Compound & Symmetry & System & Functional & Result \\
\hline
intermetallic Ni₃Au₄ & I4/mmm, No. 139 & spin-paired calculation & PBEsol & density of states within about 0.4 eV of the Fermi energy 1.318 states/eV per atom; relative energy E_rel (FM-initialized state taken as zero) 10.89 meV per Ni atom \\
NbSe₂ (niobium selenide) & Pa3̄, No. 205 & - & vdW-DF3-opt2 & density of states within about 0.4 eV of the Fermi energy 1.151 states/eV per atom; Hill-averaged shear modulus GH 28.27 GPa; Young's modulus (Voigt–Reuss–Hill average) 77.73 GPa; relative energy (octahedral 1T polymorph taken as zero) 412.0 meV per atom; Poisson's ratio (Voigt–Reuss–Hill average) 0.375; polycrystalline longitudinal elastic wave velocity vl 4.687 km s⁻¹ \\